Simulation summary

Task: estimate the LAK on r2SCAN geometries result for an O atom (bonded to 2 Ga and 1 Zn at 1.83 to 2.03 Å) in amorphous In-Ga-Zn oxide (In:Ga:Zn = 1:4:1) (defect-free, quenched sample 7) (remark: such values missed their lab check; a learned potential made the glass).
Answer: quadrupole coupling C_Q of ¹⁷O 4.65 MHz

Task: estimate the r²SCAN result for an O atom (bonded to 1 In and 3 Zn; to 1 In and 2 Zn without the defect; 3.02 Å from the defect) at interstitial H (charge -1; as a hydroxyl; nearest metals Zn at 2.5 Å, Zn at 2.6 Å, Zn at 2.6 Å, Zn at 2.7 Å and In at 2.7 Å) in amorphous In-Zn oxide (In:Zn = 1:5) (remark: such values missed their lab check; a learned potential made the glass; it may ionize in a larger cell; metals trap two of the electrons, and in HSE06 such forms are almost never as stable as charge +1; includes a lasting rearrangement of the glass).
Answer: quadrupole coupling C_Q of ¹⁷O 1.73 MHz and field-gradient asymmetry η 0.74

Q: What does HSE06 on r2SCAN geometries give for an O atom (bonded to 2 In and 2 Ga; 3.90 Å from the defect) at an O vacancy holding two H (charge +2; as one H on metal and a hydroxyl; the missing O was bonded to 2 In and 1 Zn; nearest metals In at 1.8 Å, Zn at 2.5 Å, Zn at 2.7 Å, In at 2.8 Å and Zn at 3.2 Å) in amorphous multicomponent oxide with In, Ga and Zn cations in a mole ratio of 2:1:2 (remark: such values missed their lab check; a learned potential made the glass; the structure isn't a minimum in HSE06; includes a lasting rearrangement of the glass; the sign means little, as η is near 1)?
A: The quadrupole coupling C_Q of ¹⁷O is -1.47 MHz.

Task: estimate the r²SCAN result for an O atom (bonded to 1 In, 1 Ga and 1 Zn; 2.65 Å from the defect) at two interstitial H from a split H2 (charge 0; as one H on metal and a hydroxyl; the metals nearest to either H are Zn at 1.6 Å, Ga at 2.4 Å, Zn at 2.5 Å, Ga at 2.6 Å and Zn at 2.7 Å) in amorphous InGaZnO4 of low density (5.53 g/cm³) (remark: such values missed their lab check; a learned potential made the glass).
Answer: quadrupole coupling C_Q of ¹⁷O -4.36 MHz and field-gradient asymmetry η 0.79

Task: estimate the HSE06 on r2SCAN geometries result for an O atom (bonded to 3 Ga; 3.70 Å from the defect) at interstitial H (charge -1; as H on metal; nearest metals Ga at 1.5 Å, In at 2.5 Å, Ga at 2.8 Å, Ga at 2.9 Å and Ga at 3.2 Å) in amorphous In-Ga-O with In:Ga = 1:5 (remark: such values missed their lab check; a learned potential made the glass; usually not the lowest form at this charge).
Answer: quadrupole coupling C_Q of ¹⁷O 5.64 MHz

Q: What does HSE06 on r2SCAN geometries give for an O atom (bonded to 3 In and 1 Zn; 2.66 Å from the defect) at an O vacancy (charge 0; the missing O was bonded to 4 In; nearest metals In at 1.7 Å, In at 2.4 Å, In at 2.5 Å, In at 2.8 Å and Zn at 3.7 Å) in amorphous In-Zn-O with In:Zn = 2:1 (remark: such values missed their lab check; a learned potential made the glass; includes a lasting rearrangement of the glass)?
A: The quadrupole coupling C_Q of ¹⁷O is -2.43 MHz.

Task: estimate the HSE06 on r2SCAN geometries result for an O atom (bonded to 1 In and 2 Zn; 2.90 Å from the defect) at an O vacancy (charge +2; the missing O was bonded to 4 In; nearest metals In at 1.7 Å, In at 2.5 Å, In at 2.7 Å, In at 2.7 Å and Zn at 3.5 Å) in amorphous In-Zn-O with In:Zn = 1:1 (remark: such values missed their lab check; a learned potential made the glass; the structure isn't a minimum in HSE06).
Answer: quadrupole coupling C_Q of ¹⁷O 5.07 MHz

Task: estimate the HSE06 on r2SCAN geometries result for an O atom (bonded to 3 Ga and 1 Zn; 3.28 Å from the defect) at interstitial H (charge -1; as H on metal; nearest metals Ga at 1.6 Å, Zn at 2.0 Å, Ga at 3.1 Å, Zn at 3.1 Å and Zn at 3.2 Å) in amorphous Ga-Zn-O with Ga:Zn = 5:1 (remark: such values missed their lab check; a learned potential made the glass; usually not the lowest form at this charge; includes a lasting rearrangement of the glass; the sign means little, as η is near 1).
Answer: quadrupole coupling C_Q of ¹⁷O 3.06 MHz

Q: What does HSE06 on r2SCAN geometries give for an O atom (bonded to 4 Zn; 3.02 Å from the defect) at interstitial H (charge -1; as H on metal; nearest metals Ga at 1.6 Å, Zn at 1.7 Å, Zn at 2.8 Å, Ga at 3.1 Å and Zn at 3.4 Å) in amorphous Ga-Zn-O with Ga:Zn = 1:2 (remark: such values missed their lab check; a learned potential made the glass; usually not the lowest form at this charge; includes a lasting rearrangement of the glass; the sign means little, as η is near 1)?
A: The quadrupole coupling C_Q of ¹⁷O is -2.00 MHz.

Task: estimate the r²SCAN result for an O atom (bonded to 1 Ga and 3 Zn; 3.66 Å from the defect) at interstitial H (charge -1; as H on metal; nearest metals Ga at 1.6 Å, Ga at 2.7 Å, Zn at 2.8 Å, Zn at 3.0 Å and Ga at 3.0 Å) in amorphous Ga-Zn-O with Ga:Zn = 2:1 (remark: such values missed their lab check; a learned potential made the glass; usually not the lowest form at this charge; includes a lasting rearrangement of the glass).
Answer: quadrupole coupling C_Q of ¹⁷O -2.21 MHz and field-gradient asymmetry η 0.27

Q: What does r2SCAN with semicore states give for an O atom (bonded to 3 Ga at 1.87 to 1.95 Å) in amorphous multicomponent oxide with In, Ga and Zn cations in a mole ratio of 2:3:1 (quenched, defect-free, sample ID 4) (remark: such values missed their lab check; a learned potential made the glass)?
A: The quadrupole coupling C_Q of ¹⁷O is 5.67 MHz.

Task: estimate the HSE06 on r2SCAN geometries result for an O atom (bonded to 1 In, 1 Ga and 1 Zn; 3.67 Å from the defect) at an O vacancy (charge +2; the missing O was bonded to 3 In and 1 Zn; nearest metals Zn at 2.4 Å, In at 2.4 Å, In at 2.5 Å, In at 2.7 Å and In at 2.9 Å) in amorphous In-Ga-Zn oxide (In:Ga:Zn = 1:3:6) (remark: such values missed their lab check; a learned potential made the glass; includes a lasting rearrangement of the glass).
Answer: quadrupole coupling C_Q of ¹⁷O 5.16 MHz

Task: estimate the HSE06 on r2SCAN geometries result for an O atom (bonded to 2 In, 1 Ga and 1 Zn; 2.35 Å from the defect) at an O vacancy holding one H (charge -1; as H on metal; the missing O was bonded to 3 In and 1 Ga; nearest metals Ga at 1.6 Å, In at 1.8 Å, In at 2.3 Å, In at 2.7 Å and In at 3.4 Å) in amorphous In-Ga-Zn oxide (In:Ga:Zn = 3:1:1) (remark: such values missed their lab check; a learned potential made the glass; metals trap two of the electrons, and in HSE06 such forms are almost never as stable as charge +1).
Answer: quadrupole coupling C_Q of ¹⁷O 1.80 MHz

Task: estimate the r²SCAN result for an O atom (bonded to 2 In and 2 Zn; 3.09 Å from the defect) at interstitial H (charge -1; as H on metal; nearest metals Zn at 1.5 Å, Zn at 1.8 Å, Zn at 1.9 Å, Zn at 2.9 Å and Zn at 3.4 Å) in amorphous multicomponent oxide with In, Ga and Zn cations in a mole ratio of 2:1:3 (remark: such values missed their lab check; a learned potential made the glass; usually not the lowest form at this charge; includes a lasting rearrangement of the glass).
Answer: quadrupole coupling C_Q of ¹⁷O -1.37 MHz and field-gradient asymmetry η 0.37

Task: estimate the LAK on r2SCAN geometries result for an O atom (bonded to 2 In and 2 Ga; 2.78 Å from the defect) at interstitial H (charge +1; as a hydroxyl; nearest metals Ga at 2.3 Å, Ga at 2.6 Å, In at 2.7 Å, Ga at 2.8 Å and In at 3.0 Å) in amorphous multicomponent oxide with In, Ga and Zn cations in a mole ratio of 1:2:1 (remark: such values missed their lab check; a learned potential made the glass).
Answer: quadrupole coupling C_Q of ¹⁷O -1.99 MHz

Task: estimate the r²SCAN result for an O atom (bonded to 2 In and 2 Ga; 3.11 Å from the defect) at an O vacancy holding one H (charge -1; as H on metal; the missing O was bonded to 1 In, 1 Ga and 1 Zn; nearest metals In at 1.7 Å, Ga at 1.8 Å, Ga at 2.7 Å, Ga at 3.1 Å and In at 3.7 Å) in amorphous In-Ga-Zn oxide (In:Ga:Zn = 3:2:1) (remark: such values missed their lab check; a learned potential made the glass; metals trap two of the electrons, and in HSE06 such forms are almost never as stable as charge +1; includes a lasting rearrangement of the glass).
Answer: quadrupole coupling C_Q of ¹⁷O -2.16 MHz and field-gradient asymmetry η 0.50